Calculated properties

- Sc4Ir3Ag (space group R-3m), (11-20) surface, 4.6 Å film: PET-OMat-S (machine-learned potential) surface formation energy 1.32 J m-2
- MgCu2Se2 (space group R-3m), (11-20) slab, 11.7 Å thick layer: GGA-PBEsol surface formation energy 0.52 J m-2
- Ag3CuAl2 (space group P4mm), (110) slab, 4.3 Å thick layer: GGA-PBEsol surface formation energy 1.12 J m-2
- TiTa2W8 (space group C2/m), (100) slab, 15.6 Å thick layer: vdW-DF3-opt1 (remark: doubtful: it includes the strain energy of another functional's geometry) surface formation energy 3.68 J m-2
- YCoSn (space group Pnma), (100) slab, 10.8 Å thick layer: r2SCAN+rVV10 surface formation energy 1.67 J m-2
- BaRh2Ge2 (space group I4/mmm), (101) slab, 11.8 Å thick layer: GGA-PBEsol surface formation energy 1.36 J m-2
- ZrTiSb2 (space group P21), (100) slab, 11.0 Å thick layer: LDA (remark: doubtful: it includes the strain energy of another functional's geometry) surface formation energy 1.43 J m-2
- Hf5Zn3 (space group P4/mmm), (110) slab, 9.0 Å thick layer: GGA-PBEsol surface formation energy 2.01 J m-2
- AuAg2Sn (space group I-4m2), (100) slab, 4.3 Å thick layer: GGA-PBEsol surface formation energy 0.85 J m-2
- Rh2B (space group Pnma), (010) slab, 3.8 Å thick layer: HISS+SOC (remark: doubtful: it includes the strain energy of another functional's geometry) surface formation energy 1.82 J m-2
- Nb2Pd (space group Fmmm), (100) slab, 7.2 Å thick layer: GGA-PBEsol surface formation energy 2.59 J m-2
- Au6Ag5Ge (space group Immm), (001) slab, 12.2 Å thick layer: GGA-PBEsol surface formation energy 1.16 J m-2
- Ti3Rh4Au (space group R-3m), (10-10) slab, 3.8 Å thick layer: HISS (remark: doubtful: it includes the strain energy of another functional's geometry) surface formation energy 2.19 J m-2
- RuPt8 (space group I4/mmm), (110) slab, 5.9 Å thick layer: GAM (remark: doubtful: it includes the strain energy of another functional's geometry) surface formation energy 1.59 J m-2
- NiCuAl2 (space group Fm-3m), (110) slab, 8.2 Å thick layer: EAM (force field) surface formation energy 1.14 J m-2
- YCuAs2 (space group I4/mmm), (100) surface, 9.6 Å film: GGA-PBEsol surface formation energy 1.32 J m-2
- SrZn2AlSi (space group I4mm), (100) surface, 4.2 Å film: HSE12s (remark: doubtful: it includes the strain energy of another functional's geometry) surface formation energy 0.93 J m-2
- NiCu5 (space group C2/m), (100) surface, 7.5 Å film: MACE-MPA-0 (machine-learned potential) surface formation energy 1.57 J m-2
- Pd2Si (space group Fm-3m), (111) slab, 13.1 Å thick layer: PET-OMat-S (machine-learned potential) surface formation energy 1.00 J m-2
- LaCoGe2 (space group Cmcm), (001) slab, 8.4 Å thick layer: HSE06 (remark: doubtful: it includes the strain energy of another functional's geometry) surface formation energy 1.29 J m-2
- LiIO3 (space group P63), (10-10) surface, 14.0 Å film: vdW-DF-C09 (remark: doubtful: it includes the strain energy of another functional's geometry) surface formation energy 0.90 J m-2
- Fr2NiCl6 (space group Fm-3m), (110) surface, 14.5 Å film: HSE06 surface formation energy 0.10 J m-2
- Ti3MoIr (space group Cmcm), (001) slab, 6.6 Å thick layer: r²SCAN surface formation energy 2.39 J m-2
- In2SnSe (space group I-42d), (110) surface, 9.0 Å film: LDA (remark: doubtful: it includes the strain energy of another functional's geometry) surface formation energy 0.46 J m-2
- BaCa2Mg (space group P4/mmm), (110) slab, 11.1 Å thick layer: MS-PBEl (remark: doubtful: it includes the strain energy of another functional's geometry) surface formation energy 0.39 J m-2
- HfZr2TiN4 (space group P3m1), (11-20) surface, 6.2 Å film: GGA-PBEsol surface formation energy 2.71 J m-2
- La4Ga2Al (space group R-3m), (10-11) slab, 4.4 Å thick layer: r²SCAN surface formation energy 0.84 J m-2
- Co2Ni8Zn (space group C2/m), (100) slab, 18.2 Å thick layer: r²SCAN surface formation energy 2.79 J m-2
- TiTe (space group Pnma), (010) surface, 11.0 Å film: LDA surface formation energy 1.17 J m-2
- Pd3AuCu (space group C2/c), (001) slab, 8.9 Å thick layer: MS-PBEl (remark: doubtful: it includes the strain energy of another functional's geometry) surface formation energy 1.31 J m-2
- AgHS (space group Ama2), (110) slab, 4.3 Å thick layer: PET-MAD-S 1.6 (machine-learned potential) (remark: doubtful) surface formation energy 0.14 J m-2
- LaCo2 (space group P6/mmm), (11-20) slab, 7.8 Å thick layer: CHGNet 0.3.0 (machine-learned potential) surface formation energy 1.01 J m-2